Calculated properties

OH-terminated amorphous TiO2 (4.1 OH nm⁻²), reaction O-H* + MoCl5 → O-MoCl4* + HCl at a full inhibitor layer of acetylacetone (enol) (bound by Hacac + OH* → C5H7O2* + H2O; 2.0 per nm²), surface cell area 1.46 nm², p = 10 Pa / transition-state theory on optB88-vdW//r2SCAN+rVV10 (remark: not checked against measurements; one patch of a glass that a learned potential made; with estimated vibrations) / Arrhenius activation energy for reaction from the adsorbed state (400 °C): 0.28 eV / log k (base 10, k in s⁻¹) for the surface reaction from the adsorbed state at 400 °C: 9.8 / log10 kr (reverse reaction, kr in s⁻¹) at 400 °C: 8.3 / lg of the reactive collision probability at the surface at 400 °C: -0.2
single Mo adatom on Cu(111) with Pt in a quarter of its top layer / PBEsol (remark: not checked against measurements; the added element's arrangement is assumed) / Ea for hopping along the fast-diffusion direction: 0.222 eV
H-doped (20-21)[1-210] symmetric tilt grain boundary in hcp Ru, interstitial impurity, 1.39 impurity atoms per nm² / r2SCAN / nearest-neighbor H-Ru distance (shortest): 1.90 Å / Bader-analysis charge state of the hydrogen solute (negative = electrons gained): -0.21 e / GB expansion along the plane normal, referenced to the clean GB: 0.02 Å
N-on-O substitutional defect near the amorphous HfO2/amorphous In3GaZn2O8 heterointerface, in the amorphous In3GaZn2O8, 6.4 Å away from interface 1 / HISS (remark: one site in one model; includes a wider rearrangement of the stack; the same calculation in HSE06 missed its lab check) / (+3/+2) charge transition level above the VBM of amorphous In3GaZn2O8: 1.57 eV
titanium mononitride (TiN) [#225], iron incorporated on the nitrogen sublattice / RPBE on r2SCAN geometries (remark: not checked against measurements) / Fe impurity formation energy, referenced to bulk Fe and N2: 5.92 eV
zinc-blende SiGe [F-43m], P on Ge's site next to interstitial H, an ordered alloy, in its lowest form at each charge / HSE06 (remark: not checked against measurements) / V_rel (q = 0): -0.5 Å3 / dE_f/dε for biaxial strain in the (001) plane, tension positive, q = 0: 3 meV/% / dE_f/dε for uniaxial stress ∥ [110] (ε > 0 in tension, q = 0, min. over orientations): -15 meV/% / highest slope of formation energy vs. tensile strain among defect orientations, uniaxial stress along [110], charge 0: 18 meV/%
SiO2 on Si0.75Ge0.25(110) pseudomorphic to Si, Si dangling bond (backed by three Si, a centre of the Pb family) near the interface, 0.9 Å into the Si0.75Ge0.25 from interface 1, total charge 0, reaction: Si• + H2O → Si-OH + H / r2SCAN (remark: one path at one site in one model; the bonds that change differ from those named; the released atom ends up bonded, not free; only H's modes are counted; not checked against measurements) / vibrational zero-point term in the forward activation barrier for ¹H: -0.204 eV / change in forward barrier height due to zero-point energy, deuterated: -0.144 eV / ΔE_ZPE,rev (H): -0.115 eV / zero-point correction to the reverse barrier with deuterium: -0.082 eV / ZPE correction to the reaction energy (H): -0.089 eV / ΔE_ZPE (reaction, D): -0.063 eV
hydrogenated amorphous silicon carbonitride (a-SiCN:H, 21 at.% H, Si46N32C26H28 cell), one triplet O2 molecule, at the diffusion bottleneck of one supercell, ring containing 9 Si, 4 C and 5 N, centred 1.37 Å from the nearest atom of the undistorted network, closest approach O···H 1.74 Å / r2SCAN+rVV10 (remark: the glass is a bond-switching model; the search can miss sites where the gas takes an electron or reacts; for the intact gas, which may also react with the glass; another electronic state may be lower) / length of the activated jump: 5.9 Å / greatest start-to-end displacement of an atom of the glass matrix in the activated hop: 0.3 Å / single-hop migration barrier from the shallower site (coarser settings): 1.32 eV / diffusion barrier of that individual hop from its more stable site, with coarser settings: 1.89 eV
gas-phase dissociation GaMe2(O2CH) → GaMe(O2CH) + CH3 / r2SCAN-D4//ωB97X-D3(BJ) (remark: not checked against measurements) / energy required to break the bond at T = 0 K: 3.08 eV
c-indium(III) oxide, missing oxygen atom next to carbon incorporated on the oxygen sublattice, spin-1/2 center with charge +1 and roughly C1 symmetry / r2SCAN on HSE06 geometries (remark: this charge is never the stable one) / summed spin population Σρ(C): 0.73 electrons / summed spin population Σρ(In): 0.05 electrons / summed spin population Σρ(O): 0.23 electrons
CH3-terminated amorphous SiO2 (4.1 Si-CH3 nm⁻²), C atom (in a molecule with no bond to the surface; bonded to 3 H and C) of intact adsorbed BuPO3H2, θ = 0.69 nm⁻² / r2SCAN+rVV10 (remark: one small patch, and a learned potential made the glass) / C–H bond length: 1.09 Å / interatomic distance between bonded C atoms: 1.52 Å / height along the surface normal, measured from the adsorbate-free slab's topmost heavy atom: 1.5 Å
the gas-phase protolysis Al(CH3)2Cl + HCOOH → Al(HCOO)(CH3)Cl + CH4 / ωB97X-D3(BJ) / length of the first reactant's aluminum–carbon bond undergoing reaction: 1.94 Å / Mayer bond order of the reacting Al-C bond in the first reactant: 1.10 / q(Al) (Hirshfeld, reactant 1): 0.58 e / d(H–O) of the reacting bond in the second reactant: 0.97 Å / Mayer bond order in reactant 2 of the H–O bond involved in the reaction: 0.95